Simulation summary

SevenNet-0+D3(BJ) (machine-learned potential) predicts that orthorhombic CaHfBr6 [Pmma, no. 51] has a volume of 27.5 Å³ per atom.
DFT (PBEsol) gives hexagonal LaRhP [P6_3/mmc, no. 194] a volume of 20.0 Å³ per atom.